Simulation summary

rhombohedral GaInZnO4 (R3m), Cr at the In position (Cr(In)), ordered host lattice, charge-neutral defect with 3 unpaired electron spins, N_defect = 1 x 10^20 cm^-3; PBEsol (partly with r2SCAN force constants) + T-matrix and Boltzmann transport (remark: the same calculation in r2SCAN missed its lab check; leaves out scattering by the defect's spin or reorientation; the real, disordered material conducts heat much less well); mean phonon-defect scattering rate from the mass change alone (3 THz) 11 ns⁻¹
pristine Ru(0001), C atom (bonded to 4 C; C-C 1.52 to 1.54 Å) of intact adsorbed 2,2,6,6-tetramethyl-3,5-heptanedione (enol), adsorbate coverage of 0.63 per nm²; r2SCAN ΔSCF on r2SCAN+rVV10 geometries (remark: its lab check passed, but had no case like this); core-level C 1s binding energy (from the Fermi level, calibrated to one measured line) 285.24 eV
a-Ga-Zn-O (cation ratio Ga:Zn = 1:1), Zn atom (bonded to 4 O; 3.47 Å from the defect) (the lower in coupling of 2 such) at an O vacancy holding one H (charge -1; as H on metal; the missing O was bonded to 2 Ga and 1 Zn; nearest metals Ga at 1.2 Å, Ga at 1.8 Å, Zn at 2.1 Å, Ga at 3.4 Å and Ga at 3.7 Å); r2SCAN (remark: such values missed their lab check; a learned potential made the glass; metals trap two of the electrons; the sign means little, as η is near 1); quadrupole coupling C_Q of ⁶⁷Zn -18.9 MHz; field-gradient asymmetry η 0.99
amorphous In-Ga oxide (In:Ga = 1:5), O atom (bonded to 3 Ga; 2.76 Å from the defect) at an O vacancy holding one H (charge -1; as H on metal; the missing O was bonded to 3 Ga; nearest metals Ga at 1.8 Å, Ga at 1.8 Å, Ga at 2.6 Å, Ga at 3.4 Å and Ga at 3.5 Å); r2SCAN (remark: not checked against measurements; a learned potential made the glass; metals trap two of the electrons, and in HSE06 such forms are almost never as stable as charge +1; includes a lasting rearrangement of the glass; without the cell's charged background, about 0.2 eV higher per unit of positive charge; with the core hole its sign may differ); initial-state O 1s binding-energy shift (relative to its element's mean in the defect-free film) 0.33 eV; initial-state O 1s binding-energy shift (relative to the same atom without the defect) -0.39 eV
interstitial H atom near the interface of Al2SiO5 with GaN(0001), 2.4 Å into the GaN from interface 2, the N face, (000-1), of GaN against Al2SiO5, bonded to 1 Ga + 1 N at charge +1, bonded to 2 Ga at charge -1; HSE06 (remark: one site in one model; a metastable level; this method missed its lab check); vertical level above valence band of GaN (charge 0 to -1) 3.02 eV; relaxation energy after the vertical transition (charge 0 to -1) 1.14 eV; vertical level above valence band of GaN (charge -1 to 0) 0.99 eV; relaxation energy after the vertical transition (charge -1 to 0) 0.89 eV; mass-weighted displacement ΔQ between the charge states (0/-1) 2.3 amu^½ Å
bare buckled-dimer Si(100)-p(2×2) + Br (8.5 nm⁻²), recoil ejection of SiBr3 from the surface, whole SiBr3 group kicked along the outward surface normal, 1 Si–Si bond to the surface, group's Si atom 1.48 Å below the topmost atom, 1.18 nm² cell, 0 K; r2SCAN molecular dynamics (remark: not checked against measurements); outward kinetic energy left to the SiBr3 once it has escaped (estimated after a recoil of 2.72 eV) 0.16 eV; outward kinetic energy left to the SiBr3 once it has escaped (estimated after a recoil of 3.268 eV) 0.36 eV; outward kinetic energy left to the SiBr3 once it has escaped (estimated after a recoil of 3.591 eV) 0.55 eV
sinoite (Si2N2O), Al-B pair (Al(Si)–B(Si)), charge +1, spin 3/2, about C1 symmetry, nucleus: Si with 1 O at 1.60 Å and 3 N at 1.70 to 1.77 Å, 3.45 Å from the atom with the most spin; HSE06; net spin on the atom (in its Voronoi cell) -0.005 electrons; net s spin on the atom (in its PAW sphere) -0.003 electrons; net p spin on the atom (in its PAW sphere) -0.009 electrons; net d spin on the atom (in its PAW sphere) 0.002 electrons
amorphous In-Zn oxide (In:Zn = 1:5), Zn atom (bonded to 4 O; 3.92 Å from the defect) at interstitial H (charge -1; as H on metal; nearest metals In at 1.8 Å, Zn at 1.8 Å, Zn at 2.8 Å, Zn at 2.9 Å and Zn at 3.0 Å); LAK on r2SCAN geometries (remark: such values missed their lab check; a learned potential made the glass; usually not the lowest form at this charge); quadrupole coupling C_Q of ⁶⁷Zn -21.9 MHz
Se at the Cu(111)/TiN(111) coincidence interface with N-terminated TiN, 0.66 nm² of interface per solute atom, surface cell ratio 4:3, relative rotation 30°, residual TiN strain -2.4% / -2.4%; PBEsol (remark: the same calculation in r2SCAN missed its lab check; an idealized interface, with no sites tried inside the TiN); Rice-Wang change in the work of separation per solute atom (negative if embrittling) (solute on the TiN fracture surface) -0.90 eV
fifth intermediate in the aqueous cleavage of the Si-O bond of Si(NH2)2(OH)-OSiH3 (a cluster model of silicon oxynitride) by HF with H3PO4, 3 further explicit waters, etchant at 1 mol/L, its parts already together, associative path; at this point: adduct; ωB97M-V/SMD//B3LYP-D4; Si-O Wiberg bond order (bond to the leaving group) 0.41; intrinsic atomic orbital charge on the central Si 1.84 e; intrinsic atomic orbital charge on the leaving O -0.86 e; Si-F Wiberg bond order (new bond) 0.52
shorted capacitor of wurtzite Al0.67Sc0.33N (0001) on Pt(111) and under Nb-ended NbN(111), 8 cation planes thick, ordered alloy with zigzag chains of the rarer cation, fcc Pt and rock-salt NbN strained to fit the film, abrupt single-domain model, polarized away from the top interface; PBEsol on r2SCAN+rVV10 geometries (remark: the same calculation in HSE06 missed its lab check; the top electrode is strained by up to 5.0%); electron barrier (interface that the polarization points away from) 1.01 eV; electron barrier (interface that the polarization points toward) 1.92 eV; hole barrier (interface that the polarization points away from) 1.87 eV; hole barrier (interface that the polarization points toward) 0.96 eV
HfSiO4 (I41/amd), Se on O's site, in the growth that favours it most, with chemical potentials relative to the elements of 0 eV for Se and -3.5 eV for O; r2SCAN with HSE06 band edges (remark: an unsure finite-size correction; not checked against measurements); formation energy with Fermi level at valence band top (charge +6) -6.03 eV; formation energy with Fermi level at valence band top (charge +5) -4.86 eV; formation energy with Fermi level at valence band top (charge +4) -3.52 eV
In-Ga-Zn oxide (amorphous, 2:1:3 metal atomic ratio), O atom (bonded to 1 In and 3 Zn at 1.95 to 2.25 Å), melt-quench model no. 7, without defects; HSE06 on r2SCAN geometries (remark: such values missed their lab check; a learned potential made the glass); quadrupole coupling C_Q of ¹⁷O 2.13 MHz
aqueous-phase scission of the Si-N linkage of the cluster Si(NH2)(OH)2-N(SiH3)2 (model for Si3N4) by HO2⁻, keeping the anion's O-O bond unbroken, associative pathway, 3 additional explicit waters, etchant concentration 1 mol/L; B3LYP-D4/C-PCM (remark: this method missed its lab check; ωB97M-V's Si-N barriers are far below those from measured etch rates); Gibbs energy rise at 25 °C (between the two points that set ωB97M-V's barrier) 63.4 kJ/mol
H at the Σ19 (331)[1-10] symmetric tilt grain boundary in fcc Cu, interstitial, 3.59 solute atoms per nm²; r2SCAN + Landauer transport (remark: this method missed its lab check on pure metals' clean boundaries; may not be converged); specific resistance added to the clean boundary's 0.088 fΩ m²; specific resistance 0.342 fΩ m²; mean electron reflection probability 28.4 %; Landauer conductance per area 0.8290 ×10¹⁵ S/m²
SiO2 film on the Si(001) substrate in model 3, O atom (bonded to 2 Si at 1.60 Å with an angle of 156°; 2.9 Å from the defect's centre; 4.6 Å into the amorphous SiO2 from the other interface) at an O dangling bond (backed by one Si) with F in place of the O (charge 0; 5.4 Å into the amorphous SiO2 from the interface) in a stack; r2SCAN ΔSCF on HSE06 geometries (remark: atoms' shifts narrowly missed their lab check; one small model of the interface); core-level O 1s binding-energy shift (relative to the mean line inside the amorphous SiO2 without the defect) -0.11 eV